Computed values

gaseous Ir(PF3), name: (trifluorophosphine)iridium by ωB97X-D3(BJ) => q$_{Hirshfeld}$(Ir) -0.03 e, q$_{Hirshfeld}$(PF3) 0.03 e, Hirshfeld spin density on Ir 1.02, Hirshfeld spin population on the trifluorophosphine ligand -0.01
gaseous MoCl4(NEtMe)⁻, anion of: tetrachloro(ethylmethylamido)molybdenum by ωB97M-V//ωB97X-D3(BJ) => 2S+1 (ground state) 3
reaction between adsorbed Al(N(CH3)2)3 and adsorbed RuCl4 yielding Al(N(CH3)2)3Cl and RuCl3 adsorbates on aluminum-terminated RuAl(100) by harmonic transition-state theory on rev-vdW-DF2 (remark: this method missed its lab check on barriers; the barrier may be too low, as DFT didn't follow the whole path; a lower minimum lies just before the saddle; only an estimate, as no saddle converged) => log10 of the forward rate coefficient in s⁻¹ per surface site at 200 °C, for unit coverages of the reactants 9.7, log10 of the forward rate coefficient in s⁻¹ per surface site at 300 °C, for unit coverages of the reactants 10.3, log10 of the forward rate coefficient in s⁻¹ per surface site at 400 °C, for unit coverages of the reactants 10.8
diamond cubic Si in Fd-3m, Ta on Si's site, charge -1, spin 1, about Td symmetry, nucleus: Si with 4 Si at 2.35 to 2.36 Å, 7.72 Å from the atom with the most spin, mean of 12 alike by PBEsol on HSE06 geometries => site spin magnetisation (Voronoi-cell integration) 0.003 electrons
BHI2 adsorbed on Mo(110) by r²SCAN+rVV10//rev-vdW-DF2 (remark: the same calculation in rev-vdW-DF2 missed its lab check on binding energies; some starts fell apart, so it may be short-lived) => Gibbs free energy change on adsorption (harmonic) at 200 °C and 10 Pa -0.26 eV, Gibbs free energy change on adsorption (harmonic) at 300 °C and 10 Pa -0.01 eV, Gibbs free energy change on adsorption (harmonic) at 400 °C and 10 Pa 0.24 eV
adsorbed H atom on suspended monolayer GeS with the puckered, black-phosphorus-like structure by dielectric-dependent range-separated hybrid r²SCAN (remark: one charge is never the lowest in HSE06 (negative U); such values missed their lab check) => E(1+/0) - E$_{VBM}$ 2.11 eV, E$_{CBM}$ - E(1+/0) 1.35 eV, ε(+1/0) − E$_{vac}$ -4.03 eV, E(0/1-) - E$_{VBM}$ 1.71 eV, E$_{CBM}$ - E(0/1-) 1.75 eV, ε(0/-1) − E$_{vac}$ -4.43 eV
amorphous In-Ga-Zn oxide (In:Ga:Zn = 2:1:2), In atom (with a share of the trapped electrons; neighbours O at 2.13, 2.21, 2.24, 2.26 and 2.33 Å; nearest metal In at 2.81 Å; 2.71 Å from the defect) at interstitial H (charge -1; as a hydroxyl; nearest metals Ga at 2.3 Å, In at 2.4 Å, Zn at 2.7 Å, In at 2.7 Å and Zn at 2.8 Å) by LAK ΔSCF on r²SCAN geometries (remark: not checked against measurements; a learned potential made the glass; it may ionize in a larger cell; metals trap two of the electrons, and in HSE06 such forms are almost never as stable as charge +1; without the cell's charged background, about 0.2 eV higher per unit of positive charge) => In 3d XPS binding energy shift vs. the mean over In atoms in the defect-free film -0.33 eV
I-covered Mo$_5$Si$_3$(110) surface with Si termination (atomic I adlayer), in-plane cell area 1.01 nm² by r²SCAN+rVV10//rev-vdW-DF2 (remark: not checked against measurements) => average formation energy per adsorbate with respect to I2 gas, 1.0 adsorbates/nm² -2.10 eV, average formation energy per adsorbate with respect to I2 gas, 2.0 adsorbates/nm² -2.07 eV, average formation energy per adsorbate with respect to I2 gas, 3.0 adsorbates/nm² -2.04 eV, average formation energy per adsorbate with respect to I2 gas, 4.0 adsorbates/nm² -1.87 eV, average formation energy per adsorbate with respect to I2 gas, 5.0 adsorbates/nm² -1.76 eV, average formation energy per adsorbate with respect to I2 gas, 6.0 adsorbates/nm² -1.68 eV
TiSi2 in Fddd, dissolved Al, rich limits set by the pure elements or spontaneous vacancies, ignoring other compounds by optB86b-vdW on r²SCAN geometries (remark: the same calculation in r2SCAN missed its lab check) => equilibrium activation energy for diffusion by the Si vacancy mechanism, relative to its most stable site (Ti-rich limit) 2.36 eV, activation energy for Si-vacancy-mediated diffusion at equilibrium under Si-rich conditions, referenced to the most stable site 3.18 eV
pristine Cu(111), (cyclopentadienyl)tris(dimethylamido)hafnium adsorbed on a full inhibitor layer of 1,2,4-triazole (bound by triazole → C2H2N3* + ½ H2; 5.4 per nm²), less one molecule per cell,, A = 1.48 nm², P = 10 Pa by transition-state theory on rev-vdW-DF2//r²SCAN+rVV10 (remark: not checked against measurements; the inhibitors move aside, over an unknown barrier; with estimated vibrations) => log10 of the equilibrium fractional coverage of the molecular (non-dissociated) precursor state at 250 °C, ignoring its reactions -4.1
monoclinic HfO$_2$ in P2$_1$/c, No. 14, N$_{O}$ defect, charge-state-specific ground-state geometry by HSE06 (remark: the supercell may bias an open shell's anisotropy; not checked against measurements) => CTL (+4/+2) referenced to the valence band edge, cell volume changed hydrostatically by -1.5% 1.238 eV, CTL (+4/+2) referenced to the valence band edge, cell volume changed hydrostatically by +1.5% 1.355 eV, ε(+4/+2) − E$_{VBM}$ at -2% biaxial (001) strain 1.360 eV, ε(+4/+2) − E$_{VBM}$ at +2% biaxial (001) strain 1.320 eV, ε(+4/+2) − E$_{VBM}$ under [100] uniaxial stress at -1% strain 1.289 eV, ε(+4/+2) − E$_{VBM}$ under [100] uniaxial stress at +1% strain 1.297 eV
N on S's site in free-standing monolayer WSSe (Janus 2H) by r²SCAN+rVV10 with spin–orbit coupling (remark: such values missed their lab check) => E(1+/0) - E$_{VBM}$ -0.31 eV, E$_{CBM}$ - E(1+/0) 1.89 eV, ε(+1/0) − E$_{vac}$ -5.74 eV, E(0/1-) - E$_{VBM}$ 0.65 eV, E$_{CBM}$ - E(0/1-) 0.93 eV, ε(0/-1) − E$_{vac}$ -4.78 eV